Mg2ZnCdTeSe3 (space group Cm) by PET-OMat-S (machine-learned potential) → B_0 43 GPa
CsHO (space group Pnma) by HISS → calculated E_g^dir 6.128 eV